First-principles data

Zn₇Sn in #225; WC; density of states within about 0.2 eV of the Fermi energy 0.303 states/eV per atom
Ti₃Co₂Au₃ in #189, at 4 GPa; DFT-PBEsol; density of states within about 0.2 eV of the Fermi energy 0.753 states/eV per atom
K2PbZn2S4 in C2/m; DFT-HSE06; V/N 25.5 A^3/atom
Ga₃AlN₃P in #160, -0.5% biaxial strain in the (0001) plane; SevenNet-l3i5+D3(BJ) (machine-learned potential); V/N 12.8 A^3/atom
WMoSSe2Te in P3m1, -2% biaxial strain in the (0001) plane; r²SCAN+D3(BJ); a 3.255 Å; c 26.53 Å; D_calc 8.152 g/cm³; average distance from each atom to its closest neighbor 2.536 Å; distance from selenium to the closest atom in its first coordination shell 2.517 Å; maximum distance from Se to its first-shell neighbors 2.522 Å
Sc₂MoS in #166; MACE-MPA-0 (machine-learned potential); V/N 18.7 A^3/atom
CaRhO₆Br in #149, +2.4% biaxial strain in the (0001) plane; DFT-HSE06; (0001) out-of-plane strain -2.097 %
LuRu in #221, on the lattice of ScRu; DFT (LDA); density of states within about 0.2 eV of the Fermi energy 0.816 states/eV per atom; average v_F 5.824 10⁵ m/s